DFT results

Q: What does PBE0-D3(BJ)/SMD//B3LYP-D4 give for Zn-O bond cleavage in Zn(OH)(H2O)2-OZn(OH)(H2O)2 (a cluster model for In, Ga, Zn or Sn oxides such as IGZO or ITO) by aqueous H2SO4 (3 additional explicit water molecules, 1 M preassociated etchant, incoming ligand binds to the metal first) (remark: this method missed its lab check; the change with temperature is unreliable; the metal has fewer neighbors than in many solids, so may react far more easily than its film; the metal may hold too few waters; ωB97M-V's barriers on metals are below measured ones; forms with a further bridge, which can be much lower, were left out)?
A: The log10 of the pseudo-first-order Eyring rate constant per bond in s⁻¹ at 80 °C and 1 mol/L preassociated etchant is 8.1 and the log10 of the pseudo-first-order Eyring rate constant per bond in s⁻¹ at 160 °C and 1 mol/L preassociated etchant is 8.9.

Task: estimate the ωB97M-V/C-PCM//B3LYP-D4 result for the aqueous cleavage of the Si-O bond of Si(OH)2F-OSiH3 (a cluster model of SiO2) by water (helped by acetic acid) (plus 3 explicit H2O, etchant conc. 1 M, proceeding associatively) (remark: this method missed its lab check; the change with temperature is unreliable).
Answer: log10 of the pseudo-first-order Eyring rate constant per bond in s⁻¹ at 80 °C and 1 mol/L etchant 2.1